DFT results

| Formula | Symmetry | Method | Modulus of elasticity in shear [GPa] | Young's modulus of elasticity [GPa] |
|---|---|---|---|---|
| Al(HF₂)F₂ | R3 | r²SCAN | 27 | 63 |
| CuGa₅S₄ | I4̄ | r²SCAN | 35 | 89 |
| CaBe₂N₂ | I4/mcm | r²SCAN+rVV10 | 73 | 183 |
| Tl4BaSnTe4 | P2/m | r²SCAN+rVV10 | 15 | 38 |
| TaCoSi | Pnma | r²SCAN | 150.4 | 377 |
| K₂NaInBi₂ | Ibam | r²SCAN+rVV10 | 10 | 26 |
| P₈Cl | C2/m | r²SCAN+rVV10 | 16 | 42 |
| ScMgAg | P6̄2m | GGA-PBE | 18 | 50 |